Calculated properties

Calculations on the etch step (*O)SiF3 + Cl(g) → *O• + SiClF3(g) (Cl• breaking the last Si-O back bond, from the Si side; once the site has reacted with 2 HF) on crystalline SiO$_2$ in the α-cristobalite form, (101) face, with 4.9 F atoms/nm² (1.63 nm^2 surface supercell) with transition-state theory on rev-vdW-DF2//r²SCAN+rVV10 (remark: r2SCAN+rVV10 missed its lab check on barriers; semilocal DFT tends to lower or remove radicals' barriers; the products lie above the transition state; without the halogen atom's spin-orbit coupling) yield a lg(r/s⁻¹) per free surface site at 25 °C, starting from the gas at a pressure of 1 Torr of -11.3, a lg(r/s⁻¹) per free surface site at 250 °C, starting from the gas at a pressure of 1 Torr of -4.7 and a lg(r/s⁻¹) per free surface site at 600 °C, starting from the gas at a pressure of 1 Torr of -1.1.